Task: estimate the PET-OMAD-S (machine-learned potential) result for Rb₂Si₂Se₅ [#15].
Answer: ΔEf -0.81 eV/atom

Q: What does hybrid DFT (HSE06) give for Pd₂AgGa [#123] (remark: doubtful: it includes the strain energy of another functional's geometry)?
A: The ΔEf is -0.59 eV/atom.